## FeCu$_4$S$_4$ (space group I$\bar{4}$2m, tetragonal), uniaxial strain ε = +3% along [001]
HSE results
calculated band gap: 0.00 eV

## ZrTaS$_4$ (space group Cm, monoclinic)
HSE06+D3(BJ) results
calculated band gap: 0.00 eV

## Ti2CoAl8 (space group P4/mmm), on the lattice of Zr2CoAl8
HISS+SOC results
calculated band gap: 0.00 eV

## W3MoN4 (space group Pm)
PBEsol+DMFT results
calculated band gap: 0.00 eV